a-Si3N4 with an areal density of 4.3 per nm² for NH2 and 4.3 per nm² for NH, reaction MeSO3H → CH3SO3* + H* (MeSO3H = methanesulfonic acid), 1.16 nm² cell
functional: ωB97M-V//r²SCAN+rVV10
remark: not checked against measurements; its edge-sharing tetrahedra may be unusually reactive; one patch of a glass that a learned potential made; the slab has a lower form
reaction energy with the products still adsorbed, referenced to the separated reactants: -1.83 eV

a-WO3 surface (4.1 OH nm⁻²) representing the native oxide of tungsten, reaction O-H* + HfCl4 → O-HfCl3* + HCl at a full inhibitor layer of (dimethylamino)trimethylsilane (bound by SiMe3(NMe2) + H* → SiC3H9* + C2H7N; 2.7 per nm²), less one molecule per cell,, 1.46 nm² cell
functional: r²SCAN+rVV10
remark: not checked against measurements; one patch of a glass that a learned potential made
ΔEr for non-interacting reactants going to non-interacting products: 0.19 eV

amorphous SiO2 with 4.1 OH per nm², reaction O-H* + ZrCp(NMe2)3 → O-Zr(C5H5)(NMe2)2* + HNMe2 (with further changes of bonds; ZrCp(NMe2)3 = (cyclopentadienyl)tris(dimethylamido)zirconium), 1.45 nm² cell
functional: r²SCAN+rVV10
remark: not checked against measurements; one patch of a glass that a learned potential made; the gaseous product is hardly bound there; the slab has a lower form
reaction energy with the products still adsorbed, referenced to the separated reactants: -2.05 eV

reaction Al(hfac)(CH3)* → Al(CH3)* + hfac* on Rh(111), hfac: hexafluoroacetylacetonate
functional: RPBE//rev-vdW-DF2
remark: this method puts whole depositions too far uphill
ΔrE for separately adsorbed species: 0.97 eV

bond scission of adsorbed AlH(CH3)Cl that gives AlHCl* and CH3* on the Al-terminated (100) surface of RuAl
functional: RPBE//rev-vdW-DF2
remark: this method puts whole depositions too far uphill
ΔrE for separately adsorbed species: 0.50 eV

a-TiO2 slab with 4.1 surface OH per nm², reaction [C2H3O2]* + Hf(NMe2)4 → NMe2* + [C2H3O2]Hf(NMe2)3* (Hf(NMe2)4 = tetrakis(dimethylamido)hafnium) at a full inhibitor layer of acetic acid (bound by AcOH + OH* → C2H3O2* + H2O; 4.1 per nm²), 1.46 nm² cell
functional: HSE06-D3(BJ)//r²SCAN+rVV10
remark: not checked against measurements; in the adsorbed product the ligand only bridges to the surface; one patch of a glass that a learned potential made
reaction energy with the products still adsorbed, referenced to the separated reactants: -0.72 eV

the reaction Al(CH3)I2* → AlI2* + CH3* on Al-terminated γ-TiAl(110)
functional: rev-vdW-DF2
remark: this method puts whole depositions too far uphill
ΔrE for separately adsorbed species: 0.18 eV

elementary step AlClF* → AlCl* + F* at the Al/Ni-terminated (110) surface of NiAl
functional: RPBE//rev-vdW-DF2
remark: this method puts whole depositions too far uphill
ΔrE for separately adsorbed species: 0.68 eV

the reaction CH2C(C)C(C)CH2O* + O* → CH2C(C)C(C)CHO* + OH* on Ru(0001)
functional: r²SCAN+rVV10//rev-vdW-DF2
remark: not checked against measurements
ΔrE for separately adsorbed species: 0.44 eV

reaction CuCl* → Cu* + Cl* on Al-terminated θ-CuAl2(001) precovered with 15.7 Al per nm², 1.46 nm² cell
functional: optB88-vdW//rev-vdW-DF2
remark: this method puts whole depositions too far uphill; the surface itself rearranges; an adsorbed state may be short-lived; it may split as it lands
ΔrE for separately adsorbed species: -0.39 eV

otherwise H-covered 4H-SiC(000-1), reaction Cl* + H* → HCl(g) (recombinative desorption) at two neighbouring top atoms (C-Cl and C-H), 0.98 nm² cell
functional: r²SCAN+rVV10
remark: not checked against measurements
ΔE to the non-interacting products (reaction energy): 3.46 eV

SiH2Cl2_ad → SiH2Cl_ad + Cl_ad on the (010) facet of ScSi terminated by both Sc and Si (axis lengths c < a < b)
functional: rev-vdW-DF2
remark: not checked against measurements; the program warned about an electronic state
ΔrE for separately adsorbed species: -0.77 eV

the reaction CH3CH2OH* → CH3CHOH* + H* on Cu(111)
functional: RPBE//rev-vdW-DF2
remark: not checked against measurements
ΔrE for separately adsorbed species: 1.14 eV

amorphous HfO2 bearing 6.7 fluorine atoms per square nanometer, reaction F* + aniline → NHPh* + HF, 1.19 nm² cell
functional: HSE06-D3(BJ)//r²SCAN+rVV10
remark: not checked against measurements; one patch of a glass that a learned potential made; the slab has a lower form
reaction energy with the products still adsorbed, referenced to the separated reactants: -0.21 eV
ΔEr for non-interacting reactants going to non-interacting products: 0.81 eV
desorption energy of the gaseous by-product: 1.02 eV

surface reaction CO2(ads) → CO(ads) + O(ads) on the Mo/N-terminated (001) plane of β-Mo2N
functional: r²SCAN+rVV10//rev-vdW-DF2
remark: not checked against measurements
ΔrE for separately adsorbed species: -0.11 eV

the reaction cyclo[CCHCHCHCH]* → cyclo[CCCHCHCH]* + H* on Al/Co-terminated CoAl(110)
functional: r²SCAN+rVV10//rev-vdW-DF2
remark: not checked against measurements; the slab's lower magnetic state isn't used
ΔrE for separately adsorbed species: -0.65 eV

the reaction Co(iPr-amd)* → Co* + iPr-amd* on Co/Si-terminated CoSi(100), iPr-amd: N,N'-diisopropylacetamidinate
functional: optB88-vdW//rev-vdW-DF2
remark: this method puts whole depositions too far uphill
ΔrE for separately adsorbed species: 0.31 eV

hydroxylated (-111) surface of monoclinic ZrO2, bearing 4.5 bridging OH groups per square nanometre, reaction O-H* + O-HfCl3* → (O)2HfCl2* + HCl (later ligand exchange; following O-H* + HfCl4 → O-HfCl3* + HCl; the grafted Hf is bonded to two O and one OH of the surface), 1.33 nm² cell
functional: HSE06-D3(BJ)//r²SCAN+rVV10
remark: not checked against measurements
ΔE to the non-interacting products (reaction energy): 2.24 eV
reaction energy including product desorption, at the best site found: 1.92 eV
energy change of reaction up to the adsorbed products: 1.63 eV
desorption energy of the gaseous product: 0.61 eV

the reaction AlH(CH3)* → AlH* + CH3* on Al/Rh-terminated RhAl(110)
functional: optB88-vdW//rev-vdW-DF2
remark: this method puts whole depositions too far uphill; a bond is so stretched that an adsorbate may be little more than its pieces
ΔrE for separately adsorbed species: 0.86 eV

a-Ta2O5 slab with 4.7 surface OH per nm², reaction [C2H5O]* + MoO2Cl2 → Cl* + [C2H5O]MoO2Cl at a full inhibitor layer of ethanol (bound by EtOH + OH* → C2H5O* + H2O; 4.7 per nm²), less one molecule per cell,, 1.27 nm² cell
functional: ωB97M-V//r²SCAN+rVV10
remark: not checked against measurements; in the adsorbed product the ligand only bridges to the surface; one patch of a glass that a learned potential made; the slab has a lower form
reaction energy with the products still adsorbed, referenced to the separated reactants: -0.87 eV

dissociation of CH3CH2CH* into CH3CH2C* and H* on Si-terminated hexagonal MoSi2(10-11)
functional: rev-vdW-DF2
remark: not checked against measurements
ΔrE for separately adsorbed species: 0.21 eV

non-crystalline silicon oxycarbide containing 9 atom % C but no H (simulation cell Si42C10O64), reaction Si-C + NH3 → Si-NH2 + H-C of one molecule with one Si-C bond, at one 1.89 Å bond picked as typical, with the attacked Si bonded to 3 O and 1 C, and the leaving C to 4 Si at angles of 107°, 114° and 117° to the bond
functional: r²SCAN+rVV10
remark: this method missed its lab check on reaction energies; the glass is a bond-switching model
ΔEr with respect to the isolated gas molecule and the empty glass host (exothermic if < 0): 1.63 eV

pristine W(110), reaction HfCl4 → HfCl3* + Cl* at a full inhibitor layer of iodoethane (bound by EtI → C2H4* + I* + ½ H2; 2.7 per nm²), 1.48 nm² cell
functional: optB88-vdW//r²SCAN+rVV10
remark: not checked against measurements; the inhibitors move aside, over an unknown barrier
reaction energy with the products still adsorbed, referenced to the separated reactants: -0.35 eV

SiHCl2(ads) → SiCl2(ads) + H(ads) on Si-terminated NbSi2(10-12)
functional: rev-vdW-DF2
remark: not checked against measurements
ΔrE for separately adsorbed species: -0.21 eV

pristine Mo(110), reaction MoO2Cl2 → MoOCl2* + O* at a full inhibitor layer of pivalic acid (bound by tBuCOOH → C5H9O* + O* + ½ H2; 2.6 per nm²), 1.54 nm² cell
functional: optB88-vdW//r²SCAN+rVV10
remark: not checked against measurements; the inhibitors move aside, over an unknown barrier
reaction energy with the products still adsorbed, referenced to the separated reactants: -2.16 eV

a-Al2O3 slab with 7.2 surface OH per nm², reaction O-H* + Mo(NtBu)2(NMe2)2 → O-Mo(NtBu)2(NMe2)* + HNMe2 (Mo(NtBu)2(NMe2)2 = bis(tert-butylimido)bis(dimethylamido)molybdenum) at a full inhibitor layer of ethanol (bound by EtOH + OH* → C2H5O* + H2O; 5.4 per nm²), 1.11 nm² cell
functional: optB88-vdW//r²SCAN+rVV10
remark: not checked against measurements; a surface atom is drawn up, over an unknown barrier; one patch of a glass that a learned potential made; the separated products may be too high; the slab has a lower form
ΔEr for non-interacting reactants going to non-interacting products: 0.84 eV

bare C54-TiSi2(001), reaction MoCl5 → MoCl4* + Cl* at a full inhibitor layer of (dimethylamino)trimethylsilane (bound by SiMe3(NMe2) → SiC3H9* + C2H6N*; 1.3 per nm²), 1.57 nm² cell
functional: optB88-vdW//r²SCAN+rVV10
remark: not checked against measurements; other bonds change too; the slab has a lower form
reaction energy with the products still adsorbed, referenced to the separated reactants: -6.15 eV

the reaction CH3CH(CH3)NCHCNC(CH3)CH3* → CH3CH(CH3)NCHCNC(CH2)CH3* + H* on Ni(111)
functional: r²SCAN+rVV10//rev-vdW-DF2
remark: not checked against measurements; its magnetic state may differ from rev-vdW-DF2's
ΔrE for separately adsorbed species: 0.00 eV

clean (110) surface of GaAs, etch step (*AsF)(*F)GaF2 → the surface without it + GaF3(g) (GaF3 leaving; once the site has reacted with 3 F2), 1.35 nm² cell
functional: r²SCAN+rVV10
remark: not checked against measurements
ΔEr for forming the separated products: 1.58 eV

reaction SiCl2* → SiCl* + Cl* on Ni/Si-terminated NiSi(111) precovered with 3.5 Cl per nm², 1.16 nm² cell
functional: optB88-vdW//rev-vdW-DF2
remark: not checked against measurements
ΔrE for separately adsorbed species: -0.57 eV

CH2CCH2(ads) → CH2C(ads) + CH2(ads) on δ-Ni2Si(100) with Ni termination, axes b < a < c
functional: rev-vdW-DF2
remark: not checked against measurements
ΔrE for separately adsorbed species: 0.41 eV

otherwise unpassivated AlN(10-10) surface, reaction In(CH3)3(g) + NH2* → NH(In(CH3)2)* + CH4(g) (exchange with a surface group; the two bonds swap partners) at a surface Al atom, a neighbouring N bears H, 1.23 nm² cell
functional: ωB97M-V//r²SCAN+rVV10
remark: not checked against measurements; other bonds change too; the reference surface relaxed to a lower form; the surface rearranged as it relaxed
energy change on going from the separated reactants to the separated products: -1.57 eV
ΔE_rxn from the separated reactants to the adsorbed products, prior to desorption: -1.89 eV
desorption energy of the gaseous product: 0.31 eV